First-principles data

## amorphous Ga-Zn-O with Ga:Zn = 2:1, O atom (bonded to 1 Ga and 3 Zn; 3.07 Å from the defect) at an O vacancy holding two H (charge +2; as one H on metal and a hydroxyl; the missing O was bonded to 2 Ga and 2 Zn; nearest metals Ga at 1.7 Å, Ga at 2.3 Å, Zn at 2.4 Å, Zn at 2.5 Å and Ga at 3.5 Å)
HSE06 on r2SCAN geometries results
remark: such values missed their lab check; a learned potential made the glass
¹⁷O C_Q: -1.99 MHz

## amorphous InGaZnO_x (In/Ga/Zn molar ratio 1/4/1), O atom (bonded to 2 Ga and 1 Zn; 3.59 Å from the defect) at interstitial H (charge -1; as a hydroxyl; nearest metals In at 2.4 Å, Ga at 2.5 Å, Ga at 2.7 Å, In at 2.8 Å and In at 2.8 Å)
LAK on r2SCAN geometries results
remark: such values missed their lab check; a learned potential made the glass; metals trap two of the electrons, and in HSE06 such forms are almost never as stable as charge +1; includes a lasting rearrangement of the glass
¹⁷O C_Q: 5.39 MHz